amorphous InGaZnO4 (cooled at 3 K/ps), O atom (bonded to 2 In and 1 Zn; 3.77 Å from the defect) at interstitial H (charge -1; as H on metal; nearest metals In at 1.8 Å, Ga at 2.1 Å, Ga at 2.6 Å, Ga at 2.8 Å and Ga at 2.8 Å) by LAK on r2SCAN geometries (remark: such values missed their lab check; a learned potential made the glass; usually not the lowest form at this charge; includes a lasting rearrangement of the glass; the sign means little, as η is near 1) => quadrupole coupling C_Q of ¹⁷O 4.03 MHz